Calculated properties

Q: What does r2SCAN+rVV10 give for the reaction O-MoCl4* + H2S → O-MoCl3(SH)* + HCl (co-reactant's ligand exchange; following O-H* + MoCl5 → O-MoCl4* + HCl; the grafted Mo is bonded to one O of the surface) on α-cristobalite SiO2(101) with single silanols (one OH per surface Si) at 4.9 per nm² (in-plane supercell area 1.63 nm²) (remark: not checked against measurements)?
A: The ΔE_ads before reaction (negative if bound) is -0.77 eV, the ΔE_rxn from the separated reactants to the separated products is 0.08 eV, the best-site reaction energy including product desorption, from separated reactants to separated products (best of the sites found) is -0.11 eV, the reaction energy to the adsorbed product state, referenced to the separated reactants, before desorption is -0.43 eV and the ΔE_des of the gaseous product is 0.51 eV.

Q: What does HSE06 give for oxygen vacancy, low-density amorphous InGaZnO4, 4.75 g/cc (O environment 2In + 1Ga, 5-site mean) (remark: a learned potential made the glass; not checked against measurements; the RPA puts such levels lower in energy)?
A: The (2+/0) charge transition level below the CBM is 0.49 eV and the EC − ε(+2/0), both charge states at one site is 0.49 eV.

Q: What does transition-state theory on rev-vdW-DF2//r2SCAN+rVV10 give for dicarbonyl(methylcyclopentadienyl)(nitrosyl)molybdenum adsorbed on a full inhibitor layer of butanethiol (bound by BuSH → C4H9* + S* + ½ H2; 2.7 per nm²), less one molecule per cell, on pristine W(110) (cell footprint 1.48 nm², gas pressure set to 10 Pa) (remark: not checked against measurements; with estimated vibrations)?
A: The log10 θeq of the intact molecule at 250 °C, neglecting reactions is -6.3.

Task: estimate the PBEsol ΔSCF on r2SCAN+rVV10 geometries result for a surface Al atom (bonded to F and 3 O, and to F of the adsorbate; 1.3 Å below the adsorbate-free surface's top heavy atom) beside reacted XeF2 (split into Xe (with no bond to the surface) and 2 × F (on Al)) on amorphous Al2O3 bearing 7.2 fluorine atoms per square nanometer (at a coverage of 0.90/nm²) (remark: its lab check passed, but had no case like this; one small patch, and a learned potential made the glass; the surface is metastable, as it has a lower form; other products may be lower).
Answer: EB(Al 2p3/2) − EB(substrate Al 2p3/2) 0.34 eV

Task: estimate the rev-vdW-DF2//r2SCAN+rVV10 result for the reaction Si3H8(g) → Si2H5* + SiH3* (dissociative adsorption) at two top atoms that surface each other across a trough (bare Si and bare Si) on Si(110) surface with all other surface sites capped by H (in-plane supercell area 1.25 nm²) (remark: not checked against measurements).
Answer: ΔE_ads before reaction (negative if bound) -0.55 eV and ΔE_rxn from the separated reactants to the product -2.51 eV

Q: What does r2SCAN on HSE06 geometries give for Mo at the Hf position (MoHf) in m-hafnium(IV) oxide (charge -1, spin 3/2, about C1 symmetry, nucleus: O with 3 Hf at 2.08 to 2.13 Å, 2.69 Å from the atom with the most spin)?
A: The ¹⁷O quadrupolar coupling constant CQ is 1.67 MHz and the Voronoi spin population of the atom is 0.051 electrons.

Task: estimate the r2SCAN+rVV10 result for a C atom (in C3H10AlN; bonded to 3 H and N; one of 3 alike) of reacted AlH3(NMe3) (split into C3H11AlN (on Co and Si) and H (on Co)) on pristine CoSi2(111) terminated by a complete Si–Co–Si triple layer (at a coverage of 0.91/nm²) (remark: other products may be lower).
Answer: carbon–hydrogen bond length 1.09 Å, carbon–nitrogen bond length 1.48 Å and Δz above the uppermost heavy atom of the adsorbate-free surface 3.7 Å

Q: What does r2SCAN+rVV10//rev-vdW-DF2 give for the reaction Mo((CH3)3CN)2(N(CH3)2)2* → Mo(CH3C(CH2)(CH3)N)((CH3)3CN)(N(CH3)2)2* + H* on Mo(110) precovered with 14.3 Zn per nm² (slab cell with a surface area of 1.75 nm²) (remark: the same calculation in rev-vdW-DF2 missed its lab check on clean surfaces' barriers)?
A: The barrier height from the adsorbed reactant to the transition state is 1.75 eV and the transition-state energy referenced to the vapour-phase reactant is 0.01 eV.

Task: estimate the r2SCAN ΔSCF on r2SCAN+rVV10 geometries result for an N atom (bonded to 2 C and Ti; one of 3 alike) of intact adsorbed Ti(NMe2)4 on amorphous Si3N4 with 4.3 NH2 and 4.3 NH per nm² (coverage 0.86 per nm²) (remark: its lab check passed, but had no case like this; one small patch, and a learned potential made the glass; the surface is metastable, as it has a lower form; partly dissociated, with a bond stretched by over 18%; a bond of the surface opens).
Answer: BE(N 1s) relative to E_vac of the surface prior to adsorption (single-line experimental calibration) 402.38 eV, EB(N 1s) − EB(substrate N 1s) 1.36 eV, initial-state term of ΔEB(N 1s) relative to the substrate line 1.38 eV and N 1s final-state shift vs. the substrate line -0.02 eV

Task: estimate the PBEsol on HSE06 geometries result for an O vacancy (charge +2; 2.7 Å into the amorphous Al2O3 from the interface at the Ga face (0001) of GaN; nearest its centre are O at 1.4 Å, Al at 1.7 Å and O at 1.8 Å) in a stack of Al2O3/GaN(0001) (remark: atoms' shifts narrowly missed their lab check; one small model of the interface; the glass has partly ordered; includes a wider rearrangement of the stack; atoms move off their sites).
Answer: initial-state O 1s BE shift due to the defect for the atom with the lower of 2 distinct values 3.3 Å from its center 0.28 eV, defect-induced chemical shift of the oxygen 1s binding energy (initial state, one atom, higher-valued of 2 environments at 3.3 Å from the defect centre) 0.71 eV, defect-induced O 1s BE shift in the initial-state approximation (one atom, 3.4 Å from the defect center) 0.47 eV, defect-induced Al 2p BE shift in the initial-state approximation (one atom, 3.5 Å from the defect center) 0.52 eV and defect-induced O 1s BE shift in the initial-state approximation (one atom, 3.6 Å from the defect center) 1.14 eV

Task: estimate the ωB97M-V without VV10//ωB97X-D3(BJ) result for gaseous ZnMe2(NCMe) (name: (acetonitrile)dimethylzinc).
Answer: permanent dipole moment 6.15 D

Task: estimate the RPBE//rev-vdW-DF2 result for NH2NH(ads) → NHNH(ads) + H(ads) on the Ru(10-15) surface.
Answer: barrier height from the adsorbed reactant to the transition state 1.02 eV

Q: What does rev-vdW-DF2 give for an adlayer of acac on Al/Sc-terminated Al3Sc(111) (2.03 nm² cell, acac: acetylacetonate) (remark: the surface itself rearranges)?
A: The work function at a coverage of 3.4 per nm² is 2.73 eV and the mean atoms-in-molecules (Bader) net charge per adsorbate at 3.4 per square nanometre is -1.66 e.